{"formula": "amorphous oxide of Ga and Zn in the atomic ratio 2:1", "case": "Ga atom (neighbours O at 1.83, 1.90, 2.00 and 2.00 Å; nearest metal Ga at 2.83 Å; 2.13 Å from the defect) at an O vacancy (charge +1; the missing O was bonded to 3 Ga; nearest metals Ga at 1.6 Å, Ga at 2.1 Å, Ga at 2.2 Å, Ga at 3.1 Å and Zn at 3.3 Å)", "xc": "r2SCAN", "remark": "a learned potential made the glass; this form is never the stable one in HSE06", "Ns↑ − Ns↓ in the atom's PAW sphere [electrons]": 0.014, "p-projected spin density integrated over the atomic PAW sphere [electrons]": 0.034, "d contribution to the atomic spin moment inside the PAW sphere [electrons]": 0.014}
{"formula": "amorphous oxide of Ga and Zn in the atomic ratio 1:5", "case": "O atom (neighbours Ga at 1.89 Å (which has 3 O), Zn at 2.01 Å (4 O), Zn at 2.03 Å (4 O), Zn at 2.03 Å (4 O); 3.18 Å from the defect) at an O vacancy holding one H (charge 0; as H on metal; the missing O was bonded to 2 Ga and 1 Zn; nearest metals Ga at 1.8 Å, Ga at 1.8 Å, Zn at 1.9 Å, Zn at 3.3 Å and Zn at 3.4 Å)", "xc": "r2SCAN", "remark": "a learned potential made the glass; it may ionize in a larger cell; this form is never the stable one in HSE06", "Ns↑ − Ns↓ in the atom's PAW sphere [electrons]": 0.005, "p-projected spin density integrated over the atomic PAW sphere [electrons]": 0.050}
{"formula": "low-density amorphous InGaZnO4 (4.75 g/cm³)", "case": "Ga atom (neighbours O at 1.79, 1.83, 1.89 and 1.94 Å; nearest metal Zn at 2.89 Å; 6.19 Å from the defect) at an O vacancy holding one H (charge 0; as H on metal; the missing O was bonded to 1 Ga and 2 Zn; nearest metals Ga at 1.7 Å, Zn at 2.8 Å, Zn at 2.8 Å, In at 3.0 Å and In at 3.6 Å)", "xc": "LAK on r2SCAN geometries", "remark": "a learned potential made the glass; this form is never the stable one in HSE06", "Ns↑ − Ns↓ in the atom's PAW sphere [electrons]": 0.005, "p-projected spin density integrated over the atomic PAW sphere [electrons]": 0.004, "d contribution to the atomic spin moment inside the PAW sphere [electrons]": 0.001}
{"formula": "amorphous oxide of Ga and Zn in the atomic ratio 1:1", "case": "O atom (neighbours Ga at 1.87 Å (which has 4 O), Ga at 1.88 Å (3 O), Ga at 1.91 Å (4 O); 3.26 Å from the defect) at an O vacancy holding one H (charge 0; as H on metal; the missing O was bonded to 1 Ga and 2 Zn; nearest metals Zn at 1.6 Å, Ga at 1.9 Å, Zn at 1.9 Å, Ga at 3.3 Å and Ga at 3.4 Å)", "xc": "HSE06 on r2SCAN geometries", "remark": "a learned potential made the glass; this form is never the stable one in HSE06", "Ns↑ − Ns↓ in the atom's PAW sphere [electrons]": 0.014, "p-projected spin density integrated over the atomic PAW sphere [electrons]": 0.058}